Simulation summary

amorphous oxide with a metal composition of In:Ga:Zn = 3:1:2, H atom (neighbours In at 1.83 Å (which has 4 O), Zn at 1.99 Å (4 O); nearest O at 2.49 and 2.53 Å) at an O vacancy with one H 2.8 Å away (charge -1; as H on metal; the missing O was bonded to 1 In, 1 Ga and 2 Zn; the metals nearest to the vacant site are Ga at 1.5 Å, In at 1.8 Å, Zn at 2.7 Å, Zn at 2.9 Å and Zn at 3.0 Å) by LAK on r2SCAN geometries (remark: such values missed their lab check, which had only other elements; a learned potential made the glass; it may ionize in a larger cell; metals trap two of the electrons, and in HSE06 such forms are almost never as stable as charge +1) -> ²H quadrupolar coupling constant (C_Q) 0.042 MHz, asymmetry parameter of the nuclear quadrupole interaction 0.51
amorphous In-Ga-O with In:Ga = 1:2, H atom (neighbours Ga at 1.58 Å (which has 4 O); nearest O at 2.54 and 2.54 Å) at an O vacancy holding two H (charge 0; as two H on metals; the missing O was bonded to 2 In and 1 Ga; nearest metals Ga at 1.9 Å, Ga at 2.7 Å, In at 2.9 Å, Ga at 3.2 Å and In at 3.3 Å) by LAK on r2SCAN geometries (remark: such values missed their lab check, which had only other elements; a learned potential made the glass) -> ²H quadrupolar coupling constant (C_Q) 0.083 MHz, asymmetry parameter of the nuclear quadrupole interaction 0.02
amorphous oxide with a metal composition of In:Ga:Zn = 5:1:3, H atom (neighbours In at 1.89 Å (which has 5 O), In at 1.93 Å (5 O), In at 2.31 Å (5 O); nearest O at 2.53 and 2.57 Å) at an O vacancy with one H 3.7 Å away (charge +1; as H on metal; the missing O was bonded to 3 In and 1 Zn; the metals nearest to the vacant site are Zn at 1.6 Å, In at 2.1 Å, In at 2.6 Å, Zn at 3.0 Å and In at 3.0 Å) by LAK on r2SCAN geometries (remark: such values missed their lab check, which had only other elements; a learned potential made the glass) -> ²H quadrupolar coupling constant (C_Q) 0.040 MHz, asymmetry parameter of the nuclear quadrupole interaction 0.52
low-density a-InGaZnO₄ model with ρ = 5.53 g·cm⁻³, H atom (neighbours Ga at 1.64 Å (which has 3 O), In at 2.11 Å (5 O); nearest O at 2.73 and 2.76 Å) at an O vacancy holding two H (charge 0; as two H on metals; the missing O was bonded to 3 In and 1 Ga; nearest metals Ga at 1.9 Å, In at 2.3 Å, In at 2.4 Å, In at 2.8 Å and Zn at 3.3 Å) by LAK on r2SCAN geometries (remark: such values missed their lab check, which had only other elements; a learned potential made the glass; includes a lasting rearrangement of the glass) -> ²H quadrupolar coupling constant (C_Q) 0.065 MHz, asymmetry parameter of the nuclear quadrupole interaction 0.32
amorphous oxide with a metal composition of In:Ga:Zn = 1:4:1, H atom (neighbours Ga at 1.62 Å (which has 3 O), Zn at 1.76 Å (4 O); nearest O at 2.64 and 2.64 Å) at an O vacancy holding one H (charge +1; as H on metal; the missing O was bonded to 1 In, 2 Ga and 1 Zn; nearest metals Ga at 1.8 Å, Zn at 2.1 Å, Ga at 2.3 Å, In at 2.4 Å and Ga at 3.5 Å) by LAK on r2SCAN geometries (remark: such values missed their lab check, which had only other elements; a learned potential made the glass) -> ²H quadrupolar coupling constant (C_Q) 0.078 MHz, asymmetry parameter of the nuclear quadrupole interaction 0.28
amorphous Ga-Zn-O with Ga:Zn = 1:1, H atom (neighbours Ga at 1.65 Å (which has 3 O), Zn at 1.78 Å (3 O); nearest O at 2.78 and 2.88 Å) at an O vacancy holding one H (charge +1; as H on metal; the missing O was bonded to 2 Ga and 1 Zn; nearest metals Zn at 1.9 Å, Ga at 2.0 Å, Ga at 3.1 Å, Zn at 3.3 Å and Zn at 3.5 Å) by r²SCAN (remark: such values missed their lab check, which had only other elements; a learned potential made the glass) -> ²H quadrupolar coupling constant (C_Q) 0.071 MHz, asymmetry parameter of the nuclear quadrupole interaction 0.23
Ga₂O₃ in the amorphous state, H atom (of a hydroxyl; nearest O at 0.979 and 2.00 Å; its O has Ga at 1.82 Å (which has 4 O), Ga at 2.04 Å (4 O)) at interstitial H (charge -1; as a hydroxyl; nearest metals Ga at 2.4 Å, Ga at 2.6 Å, Ga at 3.0 Å, Ga at 3.4 Å and Ga at 3.4 Å) by r²SCAN (remark: such values missed their lab check, which had only other elements; a learned potential made the glass; metals trap two of the electrons; includes a lasting rearrangement of the glass) -> ²H quadrupolar coupling constant (C_Q) 0.254 MHz, asymmetry parameter of the nuclear quadrupole interaction 0.07
amorphous oxide with a metal composition of In:Ga:Zn = 2:3:1, H atom (neighbours Zn at 1.60 Å (which has 3 O), Zn at 1.77 Å (4 O); nearest O at 2.74 and 2.78 Å) at interstitial H (charge -1; as H on metal; nearest metals Zn at 1.6 Å, Zn at 1.8 Å, In at 2.6 Å, Ga at 3.1 Å and Ga at 3.4 Å) by r²SCAN (remark: such values missed their lab check, which had only other elements; a learned potential made the glass; usually not the lowest form at this charge; includes a lasting rearrangement of the glass) -> ²H quadrupolar coupling constant (C_Q) 0.054 MHz, asymmetry parameter of the nuclear quadrupole interaction 0.66
amorphous Ga-Zn-O with Ga:Zn = 5:1, H atom (of a hydroxyl; nearest O at 0.969 and 2.42 Å; its O has Ga at 1.90 Å (which has 4 O), Ga at 1.90 Å (4 O)) at interstitial H (charge +1; as a hydroxyl; nearest metals Ga at 2.5 Å, Ga at 2.5 Å, Ga at 2.8 Å, Zn at 3.1 Å and Zn at 3.3 Å) by r²SCAN (remark: such values missed their lab check, which had only other elements; a learned potential made the glass) -> ²H quadrupolar coupling constant (C_Q) 0.284 MHz, asymmetry parameter of the nuclear quadrupole interaction 0.09
amorphous oxide with a metal composition of In:Ga:Zn = 1:3:6, H atom (neighbours Zn at 1.68 Å (which has 3 O), Ga at 1.89 Å (4 O); nearest O at 2.42 and 2.49 Å) at interstitial H (charge -1; as H on metal; nearest metals Zn at 1.7 Å, Ga at 1.9 Å, Ga at 2.8 Å, In at 2.8 Å and Zn at 2.9 Å) by HSE06 on r2SCAN geometries (remark: such values missed their lab check, which had only other elements; a learned potential made the glass; usually not the lowest form at this charge) -> ²H quadrupolar coupling constant (C_Q) 0.067 MHz, asymmetry parameter of the nuclear quadrupole interaction 0.03
amorphous oxide with a metal composition of In:Ga:Zn = 5:1:6, H atom (neighbours Zn at 1.71 Å (which has 4 O), In at 1.87 Å (5 O), Zn at 2.17 Å (3 O); nearest O at 2.62 and 2.63 Å) at interstitial H (charge -1; as H on metal; nearest metals Zn at 1.7 Å, In at 1.9 Å, Zn at 2.2 Å, Zn at 3.3 Å and Zn at 3.3 Å) by r²SCAN (remark: such values missed their lab check, which had only other elements; a learned potential made the glass; usually not the lowest form at this charge) -> ²H quadrupolar coupling constant (C_Q) 0.067 MHz, asymmetry parameter of the nuclear quadrupole interaction 0.13
amorphous Ga-Zn-O with Ga:Zn = 2:1, H atom (neighbours Ga at 1.61 Å (which has 2 O), Zn at 1.69 Å (3 O); nearest O at 2.41 and 2.44 Å) at an O vacancy with one H 2.2 Å away (charge -1; as H on metal; the missing O was bonded to 2 Ga and 1 Zn; the metals nearest to the vacant site are Ga at 1.2 Å, Zn at 1.9 Å, Ga at 2.4 Å, Ga at 2.7 Å and Zn at 3.1 Å) by HSE06 on r2SCAN geometries (remark: such values missed their lab check, which had only other elements; a learned potential made the glass; metals trap two of the electrons) -> ²H quadrupolar coupling constant (C_Q) 0.093 MHz, asymmetry parameter of the nuclear quadrupole interaction 0.31